Computed values

## Bi2OSe2 [P4/nmm, tetragonal]
AMSET without the carriers' screening of phonons (r2SCAN's bands fitted to HSE06's, with spin-orbit coupling) results
μh (AMSET, 600 K): 55 cm2/V·s
(S²σ)_max for hole doping (AMSET, T = 600 K): 16.2 μW/(cm K²)
Seebeck coefficient calculated with AMSET at 600 K and a hole concentration of 10¹⁹ cm⁻³: 303 uV/K
peak p-type ZT at 600 K with an assumed lattice thermal conductivity: 0.68
AMSET hole mobility along the second-best axis at 600 K: 82 cm2/V·s
Fröhlich scattering rate for holes in the pristine material at 600 K: 147.6 per ps

## indium oxyhydroxide [Pmn21, orthorhombic]
AMSET without the carriers' screening of phonons (r2SCAN's bands fitted to HSE06's, with spin-orbit coupling) results
μh (AMSET, 600 K): 1 cm2/V·s
(S²σ)_max for hole doping (AMSET, T = 600 K): 4.2 μW/(cm K²)
Seebeck coefficient calculated with AMSET at 600 K and a hole concentration of 10¹⁹ cm⁻³: 609 uV/K
peak p-type ZT at 600 K with an assumed lattice thermal conductivity: 0.24
AMSET hole mobility along the second-best axis at 600 K: 1 cm2/V·s
Fröhlich scattering rate for holes in the pristine material at 600 K: 719.5 per ps

## MgHgTeSe [R3m, rhombohedral]
AMSET without the carriers' screening of phonons (r2SCAN's bands fitted to HSE06's, with spin-orbit coupling) results
μh (AMSET, 600 K): 35 cm2/V·s
(S²σ)_max for hole doping (AMSET, T = 600 K): 5.7 μW/(cm K²)
Seebeck coefficient calculated with AMSET at 600 K and a hole concentration of 10¹⁹ cm⁻³: 292 uV/K
peak p-type ZT at 600 K with an assumed lattice thermal conductivity: 0.29
AMSET hole mobility along the second-best axis at 600 K: 52 cm2/V·s
Fröhlich scattering rate for holes in the pristine material at 600 K: 148.4 per ps

## CdI2-type germanium diiodide [P-3m1, trigonal]
AMSET without the carriers' screening of phonons (r2SCAN's bands fitted to HSE06's, with spin-orbit coupling) results
μh (AMSET, 600 K): 3 cm2/V·s
(S²σ)_max for hole doping (AMSET, T = 600 K): 7.4 μW/(cm K²)
Seebeck coefficient calculated with AMSET at 600 K and a hole concentration of 10¹⁹ cm⁻³: 498 uV/K
peak p-type ZT at 600 K with an assumed lattice thermal conductivity: 0.35
AMSET hole mobility along the second-best axis at 600 K: 3 cm2/V·s
Fröhlich scattering rate for holes in the pristine material at 600 K: 526.1 per ps

## aluminum monoselenide [P63/mmc, hexagonal]
AMSET without the carriers' screening of phonons (r2SCAN's bands fitted to HSE06's, with spin-orbit coupling) results
μh (AMSET, 600 K): 25 cm2/V·s
(S²σ)_max for hole doping (AMSET, T = 600 K): 7.9 μW/(cm K²)
Seebeck coefficient calculated with AMSET at 600 K and a hole concentration of 10¹⁹ cm⁻³: 375 uV/K
peak p-type ZT at 600 K with an assumed lattice thermal conductivity: 0.39
AMSET hole mobility along the second-best axis at 600 K: 7 cm2/V·s
Fröhlich scattering rate for holes in the pristine material at 600 K: 111.5 per ps

## ZrOTe [P4/nmm, tetragonal]
AMSET without the carriers' screening of phonons (r2SCAN's bands fitted to HSE06's, with spin-orbit coupling) results
μh (AMSET, 600 K): 31 cm2/V·s
(S²σ)_max for hole doping (AMSET, T = 600 K): 18.6 μW/(cm K²)
Seebeck coefficient calculated with AMSET at 600 K and a hole concentration of 10¹⁹ cm⁻³: 338 uV/K
peak p-type ZT at 600 K with an assumed lattice thermal conductivity: 0.49
AMSET hole mobility along the second-best axis at 600 K: 40 cm2/V·s
Fröhlich scattering rate for holes in the pristine material at 600 K: 99.1 per ps

## Rb-Sn compound RbSn [I41/acd, tetragonal], temperature: 600, carriers: holes, doping: 19
AMSET, without screening, in r2SCAN with spin-orbit coupling results
μh (AMSET, 600 K): 4 cm2/V·s
Seebeck coefficient calculated with AMSET at 600 K and a hole concentration of 10¹⁹ cm⁻³: 349 uV/K
(S²σ)_max for hole doping (AMSET, T = 600 K): 1.1 μW/(cm K²)

## ScNbNi2Ge2 (scandium niobium nickel germanide) [R3m, rhombohedral]
AMSET without the carriers' screening of phonons (r2SCAN's bands fitted to HSE06's, with spin-orbit coupling) results
μh (AMSET, 600 K): 28 cm2/V·s
(S²σ)_max for hole doping (AMSET, T = 600 K): 54.0 μW/(cm K²)
Seebeck coefficient calculated with AMSET at 600 K and a hole concentration of 10¹⁹ cm⁻³: 513 uV/K
peak p-type ZT at 600 K with an assumed lattice thermal conductivity: 1.58
AMSET hole mobility along the second-best axis at 600 K: 41 cm2/V·s
Fröhlich scattering rate for holes in the pristine material at 600 K: 40.5 per ps

## CaY2Te4 (calcium yttrium telluride) [P2/m, monoclinic]
AMSET without the carriers' screening of phonons (r2SCAN's bands fitted to HSE06's, with spin-orbit coupling) results
μh (AMSET, 600 K): 19 cm2/V·s
(S²σ)_max for hole doping (AMSET, T = 600 K): 6.3 μW/(cm K²)
Seebeck coefficient calculated with AMSET at 600 K and a hole concentration of 10¹⁹ cm⁻³: 311 uV/K
peak p-type ZT at 600 K with an assumed lattice thermal conductivity: 0.27
AMSET hole mobility along the second-best axis at 600 K: 22 cm2/V·s
Fröhlich scattering rate for holes in the pristine material at 600 K: 191.9 per ps

## Cu2MgSiTe4 [I-42m, tetragonal]
AMSET without the carriers' screening of phonons (r2SCAN's bands fitted to HSE06's, with spin-orbit coupling) results
μh (AMSET, 600 K): 96 cm2/V·s
(S²σ)_max for hole doping (AMSET, T = 600 K): 26.0 μW/(cm K²)
Seebeck coefficient calculated with AMSET at 600 K and a hole concentration of 10¹⁹ cm⁻³: 361 uV/K
peak p-type ZT at 600 K with an assumed lattice thermal conductivity: 0.93
AMSET hole mobility along the second-best axis at 600 K: 92 cm2/V·s
Fröhlich scattering rate for holes in the pristine material at 600 K: 33.1 per ps

## Sr4ZrN4 (strontium zirconium nitride) [P-1, triclinic]
AMSET without the carriers' screening of phonons (r2SCAN's bands fitted to HSE06's, with spin-orbit coupling) results
μh (AMSET, 600 K): 1 cm2/V·s
(S²σ)_max for hole doping (AMSET, T = 600 K): 1.7 μW/(cm K²)
Seebeck coefficient calculated with AMSET at 600 K and a hole concentration of 10¹⁹ cm⁻³: 478 uV/K
peak p-type ZT at 600 K with an assumed lattice thermal conductivity: 0.10
AMSET hole mobility along the second-best axis at 600 K: 1 cm2/V·s
Fröhlich scattering rate for holes in the pristine material at 600 K: 458.1 per ps

## stannite Cu2CdSiTe4
AMSET without the carriers' screening of phonons (r2SCAN's bands fitted to HSE06's, with spin-orbit coupling) results
μh (AMSET, 600 K): 91 cm2/V·s
(S²σ)_max for hole doping (AMSET, T = 600 K): 26.3 μW/(cm K²)
Seebeck coefficient calculated with AMSET at 600 K and a hole concentration of 10¹⁹ cm⁻³: 352 uV/K
peak p-type ZT at 600 K with an assumed lattice thermal conductivity: 0.88
AMSET hole mobility along the second-best axis at 600 K: 85 cm2/V·s
Fröhlich scattering rate for holes in the pristine material at 600 K: 38.9 per ps

## Zn2Si2SbP3 [C2]
AMSET without the carriers' screening of phonons (r2SCAN's bands fitted to HSE06's, with spin-orbit coupling) results
μh (AMSET, 600 K): 137 cm2/V·s
Seebeck coefficient calculated with AMSET at 600 K and a hole concentration of 10¹⁹ cm⁻³: 363 uV/K
AMSET hole mobility along the second-best axis at 600 K: 131 cm2/V·s
Fröhlich scattering rate for holes in the pristine material at 600 K: 23.3 per ps
polar optical phonon (POP) fraction of intrinsic hole scattering at 600 K: 88 %
hole conductivity σp from AMSET (10¹⁹ holes/cm³, 600 K): 115 S/cm

## CdAl4Sb4S [R3m, rhombohedral]
AMSET without the carriers' screening of phonons (r2SCAN's bands fitted to HSE06's, with spin-orbit coupling) results
μh (AMSET, 600 K): 89 cm2/V·s
(S²σ)_max for hole doping (AMSET, T = 600 K): 6.4 μW/(cm K²)
Seebeck coefficient calculated with AMSET at 600 K and a hole concentration of 10¹⁹ cm⁻³: 260 uV/K
peak p-type ZT at 600 K with an assumed lattice thermal conductivity: 0.32
AMSET hole mobility along the second-best axis at 600 K: 132 cm2/V·s
Fröhlich scattering rate for holes in the pristine material at 600 K: 42.7 per ps

## KLiTe (potassium lithium telluride) [P4/nmm, tetragonal]
AMSET without the carriers' screening of phonons (r2SCAN's bands fitted to HSE06's, with spin-orbit coupling) results
μh (AMSET, 600 K): 4 cm2/V·s
(S²σ)_max for hole doping (AMSET, T = 600 K): 2.3 μW/(cm K²)
Seebeck coefficient calculated with AMSET at 600 K and a hole concentration of 10¹⁹ cm⁻³: 407 uV/K
peak p-type ZT at 600 K with an assumed lattice thermal conductivity: 0.13
AMSET hole mobility along the second-best axis at 600 K: 5 cm2/V·s
Fröhlich scattering rate for holes in the pristine material at 600 K: 462.9 per ps

## Ag2PdO2 (silver palladium oxide) [Immm, orthorhombic]
AMSET without the carriers' screening of phonons (r2SCAN's bands fitted to HSE06's, with spin-orbit coupling) results
μh (AMSET, 600 K): 9 cm2/V·s
(S²σ)_max for hole doping (AMSET, T = 600 K): 11.7 μW/(cm K²)
Seebeck coefficient calculated with AMSET at 600 K and a hole concentration of 10¹⁹ cm⁻³: 467 uV/K
peak p-type ZT at 600 K with an assumed lattice thermal conductivity: 0.53
AMSET hole mobility along the second-best axis at 600 K: 7 cm2/V·s
Fröhlich scattering rate for holes in the pristine material at 600 K: 225.9 per ps

## CuCdAlS3 (copper cadmium aluminum sulfide) [Cm, monoclinic]
AMSET without the carriers' screening of phonons (r2SCAN's bands fitted to HSE06's, with spin-orbit coupling) results
μh (AMSET, 600 K): 9 cm2/V·s
(S²σ)_max for hole doping (AMSET, T = 600 K): 8.0 μW/(cm K²)
Seebeck coefficient calculated with AMSET at 600 K and a hole concentration of 10¹⁹ cm⁻³: 455 uV/K
peak p-type ZT at 600 K with an assumed lattice thermal conductivity: 0.40
AMSET hole mobility along the second-best axis at 600 K: 4 cm2/V·s
Fröhlich scattering rate for holes in the pristine material at 600 K: 192.4 per ps

## Ga2TeSe2 [I41md, tetragonal]
AMSET without the carriers' screening of phonons (r2SCAN's bands fitted to HSE06's, with spin-orbit coupling) results
μh (AMSET, 600 K): 11 cm2/V·s
(S²σ)_max for hole doping (AMSET, T = 600 K): 3.4 μW/(cm K²)
Seebeck coefficient calculated with AMSET at 600 K and a hole concentration of 10¹⁹ cm⁻³: 350 uV/K
peak p-type ZT at 600 K with an assumed lattice thermal conductivity: 0.18
AMSET hole mobility along the second-best axis at 600 K: 13 cm2/V·s
Fröhlich scattering rate for holes in the pristine material at 600 K: 147.6 per ps

## zinc telluride
AMSET without the carriers' screening of phonons (r2SCAN's bands fitted to HSE06's, with spin-orbit coupling) results
μh (AMSET, 600 K): 41 cm2/V·s
(S²σ)_max for hole doping (AMSET, T = 600 K): 14.7 μW/(cm K²)
Seebeck coefficient calculated with AMSET at 600 K and a hole concentration of 10¹⁹ cm⁻³: 357 uV/K
peak p-type ZT at 600 K with an assumed lattice thermal conductivity: 0.58
AMSET hole mobility along the second-best axis at 600 K: 41 cm2/V·s
Fröhlich scattering rate for holes in the pristine material at 600 K: 82.5 per ps

## Ga2AlTe3 (gallium aluminum telluride) [C2/m, monoclinic]
AMSET without the carriers' screening of phonons (r2SCAN's bands fitted to HSE06's, with spin-orbit coupling) results
μh (AMSET, 600 K): 18 cm2/V·s
(S²σ)_max for hole doping (AMSET, T = 600 K): 11.9 μW/(cm K²)
Seebeck coefficient calculated with AMSET at 600 K and a hole concentration of 10¹⁹ cm⁻³: 431 uV/K
peak p-type ZT at 600 K with an assumed lattice thermal conductivity: 0.54
AMSET hole mobility along the second-best axis at 600 K: 14 cm2/V·s
Fröhlich scattering rate for holes in the pristine material at 600 K: 101.8 per ps

## Pb4SnTeS4 [R3m, rhombohedral]
AMSET without the carriers' screening of phonons (r2SCAN's bands fitted to HSE06's, with spin-orbit coupling) results
μh (AMSET, 600 K): 223 cm2/V·s
(S²σ)_max for hole doping (AMSET, T = 600 K): 9.3 μW/(cm K²)
Seebeck coefficient calculated with AMSET at 600 K and a hole concentration of 10¹⁹ cm⁻³: 161 uV/K
peak p-type ZT at 600 K with an assumed lattice thermal conductivity: 0.34
AMSET hole mobility along the second-best axis at 600 K: 234 cm2/V·s
Fröhlich scattering rate for holes in the pristine material at 600 K: 67.7 per ps

## Cu2CdSiTeS3 [Cm]
AMSET without the carriers' screening of phonons (r2SCAN's bands fitted to HSE06's, with spin-orbit coupling) results
μh (AMSET, 600 K): 11 cm2/V·s
(S²σ)_max for hole doping (AMSET, T = 600 K): 16.8 μW/(cm K²)
Seebeck coefficient calculated with AMSET at 600 K and a hole concentration of 10¹⁹ cm⁻³: 487 uV/K
peak p-type ZT at 600 K with an assumed lattice thermal conductivity: 0.68
AMSET hole mobility along the second-best axis at 600 K: 8 cm2/V·s
Fröhlich scattering rate for holes in the pristine material at 600 K: 157.8 per ps

## Sr2SiS4 [P21], temperature: 600, bands: hse06, carriers: holes, doping: 19
AMSET without the carriers' screening of phonons (r2SCAN's bands fitted to HSE06's, with spin-orbit coupling) results
μh (AMSET, 600 K): 1 cm2/V·s
AMSET hole mobility along the second-best axis at 600 K: 0.0 cm2/V·s
polar optical phonon (POP) fraction of intrinsic hole scattering at 600 K: 97 %
Fröhlich scattering rate for holes in the pristine material at 600 K: 1050.4 per ps
hole drift mobility μ computed using AMSET at a carrier density of 10¹⁹ cm⁻³ and 600 K: 1 cm2/V·s
hole conductivity σp from AMSET (10¹⁹ holes/cm³, 600 K): 2 S/cm

## CuHg2AlS4 [I-4]
AMSET without the carriers' screening of phonons (r2SCAN's bands fitted to HSE06's, with spin-orbit coupling) results
μh (AMSET, 600 K): 5 cm2/V·s
(S²σ)_max for hole doping (AMSET, T = 600 K): 12.8 μW/(cm K²)
Seebeck coefficient calculated with AMSET at 600 K and a hole concentration of 10¹⁹ cm⁻³: 517 uV/K
peak p-type ZT at 600 K with an assumed lattice thermal conductivity: 0.56
AMSET hole mobility along the second-best axis at 600 K: 5 cm2/V·s
Fröhlich scattering rate for holes in the pristine material at 600 K: 293.1 per ps

## LuZnGaO4 (lutetium zinc gallium oxide) [P2/m, monoclinic], temperature: 600, bands: hse06, carriers: holes, doping: 19
AMSET without the carriers' screening of phonons (r2SCAN's bands fitted to HSE06's, with spin-orbit coupling) results
μh (AMSET, 600 K): 1 cm2/V·s
AMSET hole mobility along the second-best axis at 600 K: 1 cm2/V·s
polar optical phonon (POP) fraction of intrinsic hole scattering at 600 K: 98 %
Fröhlich scattering rate for holes in the pristine material at 600 K: 665.8 per ps
hole drift mobility μ computed using AMSET at a carrier density of 10¹⁹ cm⁻³ and 600 K: 1 cm2/V·s
hole conductivity σp from AMSET (10¹⁹ holes/cm³, 600 K): 1 S/cm

## zinc-blende beryllium polonide
AMSET without the carriers' screening of phonons (r2SCAN's bands fitted to HSE06's, with spin-orbit coupling) results
μh (AMSET, 600 K): 220 cm2/V·s
(S²σ)_max for hole doping (AMSET, T = 600 K): 25.4 μW/(cm K²)
Seebeck coefficient calculated with AMSET at 600 K and a hole concentration of 10¹⁹ cm⁻³: 299 uV/K
peak p-type ZT at 600 K with an assumed lattice thermal conductivity: 0.91
AMSET hole mobility along the second-best axis at 600 K: 220 cm2/V·s
Fröhlich scattering rate for holes in the pristine material at 600 K: 20.1 per ps

## Cu2GaAlS4 (copper gallium aluminum sulfide) [I-4, tetragonal]
AMSET without the carriers' screening of phonons (r2SCAN's bands fitted to HSE06's, with spin-orbit coupling) results
μh (AMSET, 600 K): 13 cm2/V·s
(S²σ)_max for hole doping (AMSET, T = 600 K): 19.3 μW/(cm K²)
Seebeck coefficient calculated with AMSET at 600 K and a hole concentration of 10¹⁹ cm⁻³: 479 uV/K
peak p-type ZT at 600 K with an assumed lattice thermal conductivity: 0.66
AMSET hole mobility along the second-best axis at 600 K: 12 cm2/V·s
Fröhlich scattering rate for holes in the pristine material at 600 K: 113.8 per ps

## Ba3Ir(CN)3 [P63/m, hexagonal]
AMSET without the carriers' screening of phonons (r2SCAN's bands fitted to HSE06's, with spin-orbit coupling) results
μh (AMSET, 600 K): 1 cm2/V·s
(S²σ)_max for hole doping (AMSET, T = 600 K): 3.9 μW/(cm K²)
Seebeck coefficient calculated with AMSET at 600 K and a hole concentration of 10¹⁹ cm⁻³: 544 uV/K
peak p-type ZT at 600 K with an assumed lattice thermal conductivity: 0.21
AMSET hole mobility along the second-best axis at 600 K: 1 cm2/V·s
Fröhlich scattering rate for holes in the pristine material at 600 K: 699.3 per ps

## 1T-hafnium diselenide, temperature: 600, bands: hse06, carriers: holes, doping: 19
AMSET without the carriers' screening of phonons (r2SCAN's bands fitted to HSE06's, with spin-orbit coupling) results
μh (AMSET, 600 K): 20 cm2/V·s
AMSET hole mobility along the second-best axis at 600 K: 24 cm2/V·s
polar optical phonon (POP) fraction of intrinsic hole scattering at 600 K: 97 %
Fröhlich scattering rate for holes in the pristine material at 600 K: 187.1 per ps
hole drift mobility μ computed using AMSET at a carrier density of 10¹⁹ cm⁻³ and 600 K: 18 cm2/V·s
hole conductivity σp from AMSET (10¹⁹ holes/cm³, 600 K): 29 S/cm

## chalcopyrite copper gallium disulfide
AMSET without the carriers' screening of phonons (r2SCAN's bands fitted to HSE06's, with spin-orbit coupling) results
μh (AMSET, 600 K): 18 cm2/V·s
(S²σ)_max for hole doping (AMSET, T = 600 K): 26.3 μW/(cm K²)
Seebeck coefficient calculated with AMSET at 600 K and a hole concentration of 10¹⁹ cm⁻³: 463 uV/K
peak p-type ZT at 600 K with an assumed lattice thermal conductivity: 0.77
AMSET hole mobility along the second-best axis at 600 K: 17 cm2/V·s
Fröhlich scattering rate for holes in the pristine material at 600 K: 99.0 per ps

## CuAlSeS [I212121]
AMSET without the carriers' screening of phonons (r2SCAN's bands fitted to HSE06's, with spin-orbit coupling) results
μh (AMSET, 600 K): 10 cm2/V·s
(S²σ)_max for hole doping (AMSET, T = 600 K): 19.2 μW/(cm K²)
Seebeck coefficient calculated with AMSET at 600 K and a hole concentration of 10¹⁹ cm⁻³: 503 uV/K
peak p-type ZT at 600 K with an assumed lattice thermal conductivity: 0.65
AMSET hole mobility along the second-best axis at 600 K: 11 cm2/V·s
Fröhlich scattering rate for holes in the pristine material at 600 K: 125.1 per ps

## BeCdSi2As4 [I-4], temperature: 600, bands: hse06, carriers: holes, doping: 19
AMSET without the carriers' screening of phonons (r2SCAN's bands fitted to HSE06's, without spin-orbit coupling) results
μh (AMSET, 600 K): 112 cm2/V·s
AMSET hole mobility along the second-best axis at 600 K: 115 cm2/V·s
polar optical phonon (POP) fraction of intrinsic hole scattering at 600 K: 85 %
Fröhlich scattering rate for holes in the pristine material at 600 K: 29.1 per ps
hole drift mobility μ computed using AMSET at a carrier density of 10¹⁹ cm⁻³ and 600 K: 65 cm2/V·s
hole conductivity σp from AMSET (10¹⁹ holes/cm³, 600 K): 104 S/cm